SrCo2Ga2 (Fddd)
functional: r²SCAN
ωp: 0.93 eV
RMS Fermi velocity: 1.64 ×10⁵ m/s
electrical resistivity times electron MFP: 106 ×10⁻¹⁶ Ω m²
lowest Drude plasma frequency: 0.71 eV
largest principal plasma frequency: 1.19 eV
ρλ product along the best axis: 66.1 ×10⁻¹⁶ Ω m²

AlRhRuSc (F-43m, #216)
functional: r²SCAN
ωp: 5.55 eV
RMS Fermi velocity: 5.50 ×10⁵ m/s
electrical resistivity times electron MFP: 9.26 ×10⁻¹⁶ Ω m²

Y3AgAl8 (R3m)
functional: r²SCAN
ωp: 3.01 eV
RMS Fermi velocity: 3.68 ×10⁵ m/s
electrical resistivity times electron MFP: 21.5 ×10⁻¹⁶ Ω m²
lowest Drude plasma frequency: 2.41 eV
largest principal plasma frequency: 3.28 eV
ρλ product along the best axis: 18.7 ×10⁻¹⁶ Ω m²

La2Mg16Zn (R3m)
functional: r²SCAN
ωp: 2.87 eV
RMS Fermi velocity: 4.46 ×10⁵ m/s
electrical resistivity times electron MFP: 28.6 ×10⁻¹⁶ Ω m²
lowest Drude plasma frequency: 2.77 eV
largest principal plasma frequency: 3.05 eV
ρλ product along the best axis: 25.4 ×10⁻¹⁶ Ω m²

RhLaC2 (Cc, #9)
functional: r²SCAN
ωp: 0.52 eV
RMS Fermi velocity: 1.59 ×10⁵ m/s
electrical resistivity times electron MFP: 315 ×10⁻¹⁶ Ω m²
lowest Drude plasma frequency: 0.33 eV
largest principal plasma frequency: 0.65 eV
ρλ product along the best axis: 209 ×10⁻¹⁶ Ω m²

Zn6MgSr2 (P-3m1, #164)
functional: r²SCAN
ωp: 5.03 eV
RMS Fermi velocity: 6.52 ×10⁵ m/s
electrical resistivity times electron MFP: 13.9 ×10⁻¹⁶ Ω m²
lowest Drude plasma frequency: 4.44 eV
largest principal plasma frequency: 5.30 eV
ρλ product along the best axis: 13.0 ×10⁻¹⁶ Ω m²

Sn6V6Gd (P6/mmm, #191)
functional: r²SCAN
ωp: 2.50 eV
RMS Fermi velocity: 3.17 ×10⁵ m/s
electrical resistivity times electron MFP: 26.9 ×10⁻¹⁶ Ω m²
lowest Drude plasma frequency: 2.28 eV
largest principal plasma frequency: 2.60 eV
ρλ product along the best axis: 23.7 ×10⁻¹⁶ Ω m²

SrPd2Sb2 (P4/nmm)
functional: r²SCAN
ωp: 3.91 eV
RMS Fermi velocity: 5.65 ×10⁵ m/s
electrical resistivity times electron MFP: 19.8 ×10⁻¹⁶ Ω m²
lowest Drude plasma frequency: 2.47 eV
largest principal plasma frequency: 4.46 eV
ρλ product along the best axis: 15.5 ×10⁻¹⁶ Ω m²